Simulation summary

Q: What does MS0 give for Ta3VPt4 (space group #42) (remark: doubtful: it includes the strain energy of another functional's geometry)?
A: The E_mix (ref. VPt and TaPt, both Pmma) is -41.40 meV atom⁻¹.